Relaxed structures from a DFT study of interstitial Cu at the In core of the Lomer edge dislocation in InP (F-43m)

They can include metastable forms and reference structures, such as a clean host or a free molecule. Learned potentials proposed many of the starting structures, and made any amorphous part.

The defect in the dipole's cell (CuIn280P280, charge +2, net moment 1 μB), relaxed in r2SCAN:
561
Lattice="20.6708 -20.9767 -2.0937 20.6722 20.9767 2.0832 0 0 16.707" pbc="T T T"
In 20.685 -18.77 -0.005
P 22.845 -17.26 -0.004
P 18.722 -17.209 -0.005
In 21.257 -12.77 -0.004
In 25.39 -12.771 0.009
In 17.208 -12.652 -0.004
In 13.13 -12.454 -0.003
P 23.336 -11.25 -0.003
P 27.551 -11.33 -0.006
P 19.278 -11.199 -0.004
P 11.02 -11.103 -0.003
P 15.232 -11.105 -0.004
In 8.945 -6.936 -0.002
In 13.092 -6.925 -0.003
In 17.189 -6.835 -0.004
In 21.202 -6.74 -0.005
In 25.356 -6.728 -0.005
In 29.581 -6.64 -0.006
In 33.801 -6.643 -0.008
P 11.014 -5.549 -0.002
P 6.93 -5.446 -0.002
P 15.107 -5.438 -0.003
P 19.123 -5.23 -0.005
P 23.234 -5.223 -0.006
P 27.413 -5.17 -0.007
P 35.969 -5.174 -0.009
P 31.692 -5.055 -0.008
In 9.685 -1.255 -0.003
In 12.429 -1.221 -0.003
In 5.684 -0.901 -0.001
In 1.544 -0.782 0
In 16.342 -0.849 -0.004
In 20.485 -0.768 -0.005
In 24.689 -0.735 -0.006
In 38.687 -0.74 -0.01
In 28.968 -0.646 -0.007
In 34.412 -0.647 -0.009
P 20.224 -20.211 2.085
In 23.118 -15.783 2.085
In 19 -15.745 2.084
P 25.281 -14.313 2.076
P 21.11 -14.248 2.083
P 17.117 -14.083 2.085
In 19.294 -9.754 2.086
In 23.36 -9.75 2.088
In 27.547 -9.78 2.087
In 11.021 -9.703 2.085
In 15.221 -9.703 2.083
P 8.915 -8.341 2.082
P 13.122 -8.335 2.079
P 17.267 -8.253 2.085
P 21.309 -8.216 2.085
P 25.447 -8.249 2.083
P 29.621 -8.196 2.082
In 11.008 -4.136 2.076
In 7.053 -4.034 2.085
In 14.987 -4.019 2.081
In 18.904 -3.769 2.083
In 23.018 -3.738 2.083
In 27.262 -3.658 2.082
In 36.117 -3.662 2.08
In 31.69 -3.505 2.081
P 9.056 -2.577 2.082
P 12.963 -2.591 2.08
P 5.24 -2.304 2.097
P 16.79 -2.283 2.084
P 20.881 -2.221 2.083
P 25.045 -2.205 2.083
P 38.334 -2.209 2.079
P 29.363 -2.113 2.082
P 34.019 -2.115 2.08
In 13.575 2.013 2.086
In 4.17 2.162 2.096
In 17.845 2.185 2.083
In 22.016 2.213 2.082
In 26.104 2.249 2.082
In 37.277 2.249 2.079
In 29.916 2.759 2.079
In 33.467 2.759 2.082
P 11.051 3.225 2.092
P 6.454 3.604 2.078
P 15.597 3.622 2.086
P 19.86 3.721 2.084
P 23.988 3.766 2.083
P 27.809 4.071 2.082
P 35.575 4.071 2.08
P 31.692 4.472 2.08
In 13.104 8.024 2.085
In 8.954 8.059 2.096
In 17.32 8.176 2.086
In 21.453 8.202 2.083
In 25.502 8.321 2.082
In 29.582 8.522 2.081
P 11.034 9.629 2.088
P 15.163 9.634 2.084
P 19.368 9.713 2.085
P 23.433 9.775 2.083
P 27.479 9.868 2.082
In 25.52 14.133 2.082
In 17.352 14.239 2.085
In 21.503 14.225 2.083
P 19.473 15.747 2.084
P 23.583 15.737 2.083
In 8.613 2.002 2.161
P 11.015 -5.568 4.146
In 9.661 -1.207 4.146
In 12.395 -1.204 4.138
In 20.7 -18.764 4.171
P 22.863 -17.259 4.171
P 18.729 -17.211 4.172
In 21.26 -12.772 4.172
In 25.398 -12.799 4.172
In 17.207 -12.65 4.173
In 13.131 -12.454 4.173
P 23.347 -11.264 4.17
P 27.552 -11.341 4.169
P 19.28 -11.202 4.173
P 11.021 -11.103 4.173
P 15.231 -11.102 4.172
In 8.94 -6.945 4.17
In 13.099 -6.936 4.165
In 17.188 -6.833 4.173
In 21.2 -6.74 4.174
In 25.356 -6.729 4.172
In 29.581 -6.641 4.171
In 33.802 -6.643 4.17
P 6.936 -5.44 4.177
P 15.103 -5.433 4.172
P 19.121 -5.228 4.173
P 23.233 -5.223 4.172
P 27.412 -5.17 4.171
P 35.971 -5.173 4.169
P 31.692 -5.056 4.17
In 5.704 -0.858 4.169
In 1.549 -0.778 4.177
In 16.335 -0.847 4.168
In 20.482 -0.766 4.17
In 24.687 -0.734 4.17
In 38.691 -0.738 4.167
In 28.967 -0.645 4.17
In 34.414 -0.647 4.168
P 7.928 0.613 4.193
P 14.118 0.618 4.176
P 3.743 0.728 4.186
P 18.294 0.74 4.172
P 22.485 0.769 4.171
P 26.7 0.828 4.171
P 36.684 0.828 4.168
P 30.576 1.378 4.168
P 32.809 1.378 4.17
In 11.039 4.833 4.18
In 6.679 5.148 4.198
In 15.395 5.11 4.178
In 19.594 5.195 4.172
In 23.712 5.23 4.172
In 27.695 5.503 4.17
In 35.69 5.504 4.168
In 31.693 5.824 4.169
P 8.938 6.466 4.168
P 13.132 6.456 4.174
P 17.435 6.666 4.175
P 21.606 6.728 4.172
P 25.596 6.892 4.171
P 29.587 7.132 4.17
P 33.799 7.133 4.168
In 11.025 11.189 4.179
In 15.166 11.185 4.174
In 19.348 11.214 4.174
In 23.416 11.217 4.172
In 27.489 11.267 4.169
P 17.263 12.721 4.173
P 25.443 12.719 4.172
P 13.096 12.779 4.175
P 21.399 12.753 4.173
In 19.686 17.229 4.173
In 23.795 17.192 4.173
P 21.824 18.747 4.173
In 11.02 -4.2 6.241
P 9.098 -2.611 6.212
P 12.942 -2.612 6.208
P 20.237 -20.209 6.26
In 23.122 -15.781 6.259
In 19.001 -15.744 6.26
P 25.283 -14.314 6.259
P 21.11 -14.25 6.26
P 17.117 -14.083 6.261
In 19.294 -9.755 6.261
In 23.364 -9.759 6.259
In 27.547 -9.786 6.258
In 11.022 -9.705 6.261
In 15.219 -9.702 6.26
P 8.919 -8.338 6.262
P 13.12 -8.332 6.258
P 17.267 -8.253 6.261
P 25.448 -8.252 6.259
P 21.312 -8.221 6.26
P 29.619 -8.2 6.258
In 7.045 -4.029 6.267
In 14.999 -4.024 6.264
In 18.899 -3.767 6.26
In 23.015 -3.737 6.259
In 27.26 -3.657 6.258
In 36.122 -3.661 6.257
In 31.691 -3.505 6.257
P 5.26 -2.276 6.269
P 16.783 -2.273 6.263
P 20.875 -2.219 6.26
P 25.042 -2.204 6.259
P 38.341 -2.208 6.256
P 29.362 -2.113 6.258
P 34.022 -2.114 6.257
In 8.539 2.027 6.26
In 13.531 2.018 6.252
In 4.214 2.189 6.26
In 17.832 2.187 6.256
In 22.011 2.214 6.259
In 26.103 2.25 6.259
In 37.282 2.25 6.255
In 29.917 2.759 6.255
In 33.469 2.759 6.259
P 11.027 3.227 6.26
P 6.477 3.608 6.257
P 15.576 3.609 6.265
P 19.853 3.719 6.26
P 23.985 3.765 6.26
P 27.809 4.07 6.258
P 35.577 4.07 6.256
P 31.693 4.472 6.257
In 8.946 8.032 6.269
In 13.103 8.026 6.264
In 17.319 8.176 6.262
In 21.453 8.201 6.261
In 25.504 8.323 6.259
In 29.582 8.522 6.258
P 11.024 9.618 6.263
P 15.163 9.634 6.262
P 19.368 9.713 6.262
P 23.433 9.773 6.26
P 27.481 9.871 6.259
In 25.523 14.137 6.261
In 17.354 14.24 6.262
In 21.507 14.228 6.262
P 19.476 15.748 6.262
P 23.587 15.74 6.265
In 20.7 -18.764 8.349
P 22.863 -17.259 8.347
P 18.729 -17.211 8.348
In 21.259 -12.772 8.347
In 25.397 -12.799 8.345
In 17.207 -12.65 8.349
In 13.132 -12.455 8.35
P 23.346 -11.264 8.348
P 27.552 -11.341 8.347
P 19.28 -11.202 8.349
P 15.23 -11.102 8.349
In 13.097 -6.941 8.35
In 17.19 -6.835 8.349
In 21.2 -6.741 8.346
In 25.355 -6.729 8.345
In 29.581 -6.641 8.344
In 33.803 -6.643 8.344
P 15.101 -5.436 8.35
P 19.121 -5.227 8.348
P 23.232 -5.223 8.347
P 27.412 -5.17 8.346
P 35.972 -5.173 8.344
P 31.692 -5.056 8.345
In 12.513 -1.368 8.35
In 16.323 -0.84 8.349
In 20.473 -0.767 8.348
In 24.683 -0.734 8.347
In 38.7 -0.736 8.344
In 28.966 -0.645 8.346
In 34.417 -0.646 8.345
P 14.056 0.61 8.35
P 18.281 0.746 8.349
P 22.477 0.769 8.348
P 26.697 0.828 8.347
P 36.689 0.828 8.344
P 30.577 1.377 8.344
P 32.81 1.378 8.347
In 15.389 5.111 8.35
In 19.592 5.194 8.349
In 23.712 5.23 8.348
In 27.696 5.503 8.347
In 35.69 5.504 8.344
In 31.693 5.824 8.345
P 17.433 6.664 8.349
P 21.604 6.725 8.348
P 25.596 6.891 8.347
P 29.588 7.132 8.346
P 33.799 7.133 8.345
In 19.35 11.214 8.35
In 23.418 11.217 8.348
In 27.492 11.269 8.347
P 25.446 12.719 8.348
In 23.813 17.205 8.349
P 11.021 -11.103 8.351
In 8.945 -6.944 8.351
P 11.02 -5.56 8.35
P 6.94 -5.44 8.352
In 9.538 -1.365 8.35
In 1.569 -0.768 8.353
In 5.727 -0.839 8.352
P 7.993 0.616 8.352
P 3.768 0.747 8.353
In 11.027 4.83 8.351
In 6.66 5.114 8.352
P 8.921 6.454 8.351
P 13.125 6.454 8.35
In 11.022 11.183 8.351
In 15.166 11.186 8.35
P 17.264 12.721 8.35
P 13.094 12.777 8.351
P 21.401 12.753 8.35
In 19.695 17.233 8.35
P 21.836 18.752 8.352
P 20.224 -20.211 10.434
In 23.118 -15.784 10.434
In 19 -15.745 10.436
P 25.281 -14.313 10.441
P 21.11 -14.249 10.436
P 17.117 -14.082 10.437
In 19.293 -9.754 10.436
In 23.36 -9.751 10.43
In 27.547 -9.78 10.429
In 11.021 -9.705 10.44
In 15.219 -9.702 10.438
P 8.919 -8.338 10.441
P 13.12 -8.332 10.442
P 17.265 -8.253 10.437
P 21.308 -8.216 10.435
P 25.447 -8.249 10.434
P 29.62 -8.197 10.433
In 7.044 -4.029 10.437
In 14.999 -4.024 10.436
In 18.9 -3.768 10.436
In 23.014 -3.737 10.435
In 27.26 -3.657 10.434
In 36.122 -3.661 10.432
In 31.691 -3.505 10.433
P 5.259 -2.276 10.436
P 16.783 -2.273 10.435
P 20.875 -2.219 10.436
P 25.042 -2.205 10.435
P 38.341 -2.208 10.431
P 29.362 -2.113 10.434
P 34.021 -2.115 10.432
In 8.539 2.026 10.444
In 13.531 2.017 10.448
In 4.214 2.188 10.445
In 17.832 2.187 10.442
In 22.011 2.213 10.437
In 26.103 2.249 10.436
In 37.282 2.249 10.432
In 29.917 2.759 10.432
In 33.469 2.759 10.436
P 11.027 3.227 10.442
P 6.477 3.607 10.446
P 15.576 3.609 10.434
P 19.853 3.718 10.437
P 23.985 3.765 10.436
P 27.809 4.07 10.435
P 35.577 4.07 10.433
P 31.693 4.472 10.434
In 8.946 8.032 10.434
In 13.103 8.025 10.437
In 17.319 8.175 10.437
In 21.453 8.201 10.436
In 25.505 8.322 10.435
In 29.583 8.521 10.434
P 11.024 9.618 10.439
P 15.163 9.634 10.438
P 19.368 9.712 10.437
P 23.433 9.772 10.435
P 27.482 9.87 10.435
In 25.524 14.137 10.435
In 17.356 14.24 10.438
In 21.511 14.23 10.437
P 19.479 15.748 10.437
P 23.592 15.745 10.436
In 11.02 -4.2 10.459
P 9.097 -2.612 10.488
P 12.941 -2.611 10.492
In 20.685 -18.77 12.525
P 22.845 -17.26 12.522
P 18.722 -17.209 12.525
In 21.257 -12.771 12.523
In 25.39 -12.771 12.508
In 17.206 -12.65 12.525
In 13.131 -12.454 12.527
P 23.336 -11.251 12.52
P 27.551 -11.33 12.522
P 19.278 -11.2 12.525
P 11.02 -11.103 12.528
P 15.23 -11.102 12.527
In 8.939 -6.945 12.532
In 13.099 -6.936 12.535
In 17.187 -6.833 12.525
In 21.2 -6.74 12.524
In 25.355 -6.728 12.522
In 29.581 -6.64 12.521
In 33.802 -6.643 12.521
P 6.936 -5.44 12.526
P 15.102 -5.433 12.528
P 19.121 -5.228 12.525
P 23.233 -5.223 12.524
P 27.412 -5.17 12.522
P 35.971 -5.173 12.52
P 31.692 -5.055 12.522
In 5.703 -0.858 12.536
In 1.549 -0.778 12.529
In 16.334 -0.847 12.531
In 20.482 -0.767 12.527
In 24.687 -0.734 12.524
In 38.691 -0.739 12.52
In 28.967 -0.645 12.523
In 34.414 -0.647 12.521
P 7.928 0.612 12.511
P 14.117 0.617 12.524
P 3.743 0.727 12.52
P 18.294 0.74 12.526
P 22.485 0.768 12.525
P 26.7 0.828 12.524
P 36.684 0.828 12.52
P 30.576 1.377 12.521
P 32.809 1.377 12.523
In 11.039 4.833 12.522
In 6.679 5.148 12.505
In 15.394 5.109 12.522
In 19.594 5.194 12.525
In 23.713 5.23 12.524
In 27.696 5.503 12.523
In 35.69 5.504 12.521
In 31.693 5.824 12.522
P 8.937 6.465 12.534
P 13.132 6.456 12.526
P 17.435 6.666 12.524
P 21.606 6.726 12.524
P 25.597 6.891 12.523
P 29.588 7.132 12.523
P 33.799 7.133 12.521
In 11.025 11.189 12.523
In 15.166 11.185 12.526
In 19.35 11.214 12.524
In 23.418 11.217 12.523
In 27.492 11.269 12.523
P 17.264 12.72 12.526
P 25.446 12.719 12.522
P 13.097 12.779 12.525
P 21.401 12.753 12.523
In 19.695 17.233 12.524
In 23.813 17.204 12.524
P 21.836 18.752 12.521
P 11.015 -5.568 12.555
In 9.659 -1.21 12.555
In 12.395 -1.205 12.563
In 8.612 2.002 14.543
P 20.22 -20.214 14.613
In 23.099 -15.794 14.613
In 18.995 -15.745 14.613
P 25.23 -14.267 14.612
P 21.103 -14.245 14.613
P 17.114 -14.082 14.614
In 19.293 -9.754 14.613
In 23.361 -9.75 14.612
In 27.547 -9.776 14.611
In 11.021 -9.703 14.616
In 15.22 -9.703 14.617
P 8.915 -8.341 14.62
P 13.122 -8.335 14.621
P 17.266 -8.253 14.613
P 21.309 -8.217 14.613
P 25.447 -8.247 14.612
P 29.621 -8.195 14.611
In 11.009 -4.137 14.625
In 7.052 -4.034 14.618
In 14.986 -4.019 14.619
In 18.903 -3.768 14.614
In 23.018 -3.738 14.613
In 27.262 -3.658 14.612
In 36.117 -3.662 14.61
In 31.69 -3.505 14.611
P 9.056 -2.579 14.619
P 12.963 -2.591 14.622
P 5.24 -2.304 14.608
P 16.79 -2.282 14.615
P 20.881 -2.221 14.614
P 25.045 -2.206 14.612
P 38.334 -2.209 14.608
P 29.363 -2.113 14.611
P 34.018 -2.115 14.61
In 13.575 2.012 14.614
In 4.17 2.162 14.609
In 17.845 2.185 14.615
In 22.016 2.213 14.613
In 26.104 2.249 14.612
In 37.276 2.248 14.609
In 29.916 2.759 14.609
In 33.467 2.758 14.612
P 11.05 3.225 14.61
P 6.454 3.604 14.626
P 15.597 3.622 14.614
P 19.86 3.721 14.614
P 23.988 3.766 14.613
P 27.809 4.07 14.612
P 35.574 4.071 14.61
P 31.692 4.472 14.611
In 13.104 8.024 14.615
In 8.955 8.059 14.606
In 17.32 8.175 14.613
In 21.453 8.201 14.612
In 25.504 8.323 14.611
In 29.582 8.522 14.611
P 11.034 9.629 14.614
P 15.163 9.633 14.615
P 19.368 9.713 14.613
P 23.433 9.773 14.611
P 27.481 9.871 14.612
In 25.523 14.136 14.61
In 17.354 14.24 14.614
In 21.507 14.227 14.611
P 19.476 15.748 14.612
P 23.587 15.74 14.608
P 7.92 0.606 16.706
P 14.127 0.622 16.704
P 3.743 0.717 16.707
P 18.299 0.74 16.702
P 22.488 0.769 16.702
P 26.701 0.828 16.701
P 36.681 0.828 16.697
P 30.575 1.378 16.698
P 32.808 1.378 16.7
Cu 6.908 2.658 16.706
In 11.029 4.82 16.704
In 15.395 5.114 16.703
In 19.595 5.195 16.702
In 23.712 5.23 16.701
In 6.656 5.303 16.705
In 27.695 5.503 16.7
In 35.688 5.504 16.698
In 31.692 5.824 16.699
P 8.953 6.499 16.705
P 13.124 6.451 16.704
P 17.436 6.669 16.703
P 21.606 6.728 16.702
P 25.596 6.892 16.7
P 29.587 7.133 16.7
P 33.797 7.134 16.698
In 11.025 11.191 16.704
In 15.167 11.185 16.703
In 19.348 11.213 16.702
In 23.416 11.217 16.7
In 27.489 11.267 16.702
P 17.264 12.721 16.702
P 25.443 12.719 16.699
P 13.097 12.78 16.704
P 21.399 12.753 16.7
In 19.686 17.229 16.702
In 23.795 17.192 16.7
P 21.824 18.747 16.7
